First-principles data

r2SCAN+U gives CrGeIrO<sub>6</sub> in P4<sub>2</sub>nm an electron effective mass m<sub>n</sub>* (density of states) of 1.2 mₑ, a N<sub>C</sub> (300 K) of 3.5e+19 cm⁻³, a ΔE to next CB (same spin) of 0.00 eV, an energy of the opposite-spin conduction band minimum above the CBM of 2.52 eV, a hole effective mass m<sub>p</sub>* of 1.3 mₑ and a m*<sub>DOS</sub>,h of 3.8 mₑ.
r2SCAN+rVV10 predicts that K3CeSm3S8 in R-3m has an electron effective mass m<sub>n</sub>* (density of states) of 31 mₑ, a N<sub>C</sub> (300 K) of 4.3e+21 cm⁻³, a splitting between the lowest and second-lowest conduction bands of 0.16 eV, a hole effective mass m<sub>p</sub>* of 1.5 mₑ, a m*<sub>DOS</sub>,h of 3.0 mₑ and an effective density of states in the valence band at 300 K of 1.3e+20 cm⁻³.